First-principles data

We ran SCAN on MnFeCoPd (P4mm) and found that its magnetization M is 0.1 μB/atom.
We ran r²SCAN on magnesium manganese oxide (MgMnO₂) (C2/m, #12) and found that its magnetization M is 0.0 μB/atom.
When FeCo3 (P4/mmm) is calculated with WC, the magnetization M is 1.9 μB/atom.
When copper indium aluminum oxide (CuIn₂Al₃O₈) (Cm, #8) ((001) in-plane biaxial strain of -0.8%) is calculated with LDA, the magnetization M is 0.0 μB/atom.
We ran AM05 on BiRuFe2O6 (R3) (+1% biaxial strain in the (0001) plane) and found that its magnetization M is 0.1 μB/atom.
When Li₂MnO₂F (Cc, #9) ((001) in-plane biaxial strain of -2%) is calculated with GGA-PBEsol, the magnetization M is 0.7 μB/atom.
We ran GGA-PBEsol on RhFe (Pm-3m) (on the lattice of CoFe) and found that its magnetization M is 1.6 μB/atom. In experiments on unstrained RhFe (CsCl-type, Pm-3m), the saturation moment per atom is 1.85 μB (polycrystal, 52.0 at.% Rh; high-temperature ferromagnetic phase, extrapolated to 0 K, magnetization).
When lead zirconium ruthenium oxide (Pb₂ZrRuO₆) (R3m, #160) (in the Pb₂ZrSnO₆ lattice) is calculated with GGA-PBEsol, the magnetization M is 0.2 μB/atom.
When rutile CrO2 (P42/mnm) is calculated with SCAN, the magnetization M is 0.7 μB/atom. In the lab, it shows a saturation moment per atom of 0.667 μB (tetragonal, low temperature).
When molybdenum fluoride (Mo₂F₅) (C2/c, #15) (in the Cr₂F₅ lattice) is calculated with LDA (remark: doubtful), the magnetization M is 0.3 μB/atom.
When Fe5Co4Pd (P4/mmm) (-2% biaxial strain in the (001) plane) is calculated with GGA-PBE, the magnetization M is 2.1 μB/atom.
We ran LDA on cesium iron gallium sulfide (Cs₂FeGaS₄) (C2, #5) ((001) in-plane biaxial strain of +3%) and found that its magnetization M is 0.0 μB/atom.
When Ba2RuTaO6 (P4/mmm) (+1% biaxial strain in the (001) plane) is calculated with GGA-PBEsol, the magnetization M is 0.1 μB/atom.
When lanthanum iron oxide (Pm3̄m, #221) is calculated with GGA-PBE, the magnetization M is 0.6 μB/atom. As measured, LaFeO3 (orthorhombic perovskite, Pnma) has a saturation moment per atom of 0.0088 μB (single crystal, in a saturating field, weak ferromagnetic moment of canted antiferromagnet).
We ran r²SCAN on the Mn-Pt-Ga compound MnPtGa (F4̄3m, #216) (remark: not the ground state) and found that its magnetization M is 1.4 μB/atom. Experimentally, it has a saturation moment per atom of 1.06 μB (C1_b half-Heusler).
When palladium cobalt boride (PdCoB) (Fmmm, #69) is calculated with GGA-PBE, the magnetization M is 0.4 μB/atom.